DFT results

formula, symmetry, system, functional, result
double perovskite ZnSr2TeO6, I4/m, -, DFT-r2SCAN, m_h* along the heaviest direction 2.62 m0; energy separation to the next band at the valence band maximum 0.31 eV; closest approach in energy of the next band to the lowest conduction band in the vicinity of the CBM 3.73 eV; smallest energy separation to the next band among states near the valence band maximum 0.00 eV
Cu2SrO4, Fmmm, temperature: 300, "Boltzmann equation in PET-MAD, on a structure that the potential relaxed and DFT didn't", "κ_C/(κ_P + κ_C) at 300 K (phonon BTE, ML potential) 2 %; fraction of the scattering of heat-carrying phonons arising from four-phonon (4ph) processes at 300 K in a Boltzmann transport calculation with a machine learning interatomic potential (MLIP) 10 %; κ-weighted median phonon MFP (MLIP, BTE, 300 K) 22.9 nm"
ZnPdLu, P-62m, -, anisotropic Eliashberg theory in PBEsol, T_c (aniso. Eliashberg) 1.6 K
HgFe2S2, I4/mmm, -, DFT-PBEsol, E_f -0.4 eV/atom
La4O4SeS, P-3m1, start: r²SCAN, G0W0 from r2SCAN, lowest direct r2SCAN+G0W0 bandgap 4.63 eV; energy of the minimum direct gap above E_g in r²SCAN-based G₀W₀ 0.61 eV
ordered Cd0.5Zn0.5S, P-4m2, -, DFT-r2SCAN, D_calc 4.50 g/cm3; ΔE vs. competing phases 20 meV/atom; atomization energy per atom 2.99 eV/atom
manganese germanium diphosphide chalcopyrite, -, -, DFT-r2SCAN, D_calc 3.82 g/cm3; ΔE vs. competing phases 57 meV/atom; atomization energy per atom 3.74 eV/atom
Be4NaP3, Cmcm, -, r2SCAN+rVV10, frequency of the lowest-lying optical mode 107 cm^-1; highest Γ-point phonon frequency including LO–TO splitting 639 cm^-1; frequency ω for in-phase motion of sodium and its periodic copies 175 cm^-1
MoHf2Li10N8, P2_1, -, DFT-r2SCAN, V/N 10 Å³ per atom
MnCo2O6, C2/m, -, DFT-r2SCAN, magnetic moment 0.0 μB/atom
double perovskite AgRb2SbCl6, -, -, "r2SCAN, averaged at 300 K", average hole effective mass 0.454 m0
CaCuZnSi2, I-4m2, -, DFT-r2SCAN, E_f -0.4 eV/atom